{"formula": "hydroxyl-covered (0001) face of alpha-Al2O3 bearing 15.3 bridged OH groups per square nanometre", "case": "adsorbed product of the step O-H* + (O)2AlEt* → (O)3Al* + C2H6 (earlier: AlEt3 monomer binds at O-H and loses Et as C2H6, then the grafted group loses Et as C2H6 to another O-H), θ = 0.73 nm⁻²", "xc": "r²SCAN on r²SCAN+rVV10 geometries", "remark": "the product may have lower forms", "shift of the vacuum level by the adsorbate (relative to the adsorbate-free surface) [eV]": 0.54}
{"formula": "OH-terminated m-ZrO2(-111) (4.5 bridging OH nm⁻²)", "case": "intact adsorbed CoCp(CO)2, θ = 0.75 nm⁻²", "xc": "r²SCAN on r²SCAN+rVV10 geometries", "shift of the vacuum level by the adsorbate (relative to the adsorbate-free surface) [eV]": -0.68}
{"formula": "amorphous HfO2 surface with OH at an areal density of 6.7 nm⁻²", "case": "intact adsorbed SiF2, θ = 0.84 nm⁻²", "xc": "r²SCAN on r²SCAN+rVV10 geometries", "remark": "one small patch, and a learned potential made the glass", "shift of the vacuum level by the adsorbate (relative to the adsorbate-free surface) [eV]": 0.84}
{"formula": "bare GaN(10-10)", "case": "intact adsorbed pyridine, coverage 1.01 per nm²", "xc": "r²SCAN on r²SCAN+rVV10 geometries", "shift of the vacuum level by the adsorbate (relative to the adsorbate-free surface) [eV]": -1.63}